At the r2SCAN+SOC level, NbAu2Ag (Cm) shows a density of states within about 0.4 eV of the Fermi energy of 0.579 states/eV per atom.